Computed values

With PBE, we obtain for rhombohedral CuGaCr₂Se₆ [#146] (-0.5% uniaxial strain along [0001]) a net magnetic moment of 0.44 μB per atom.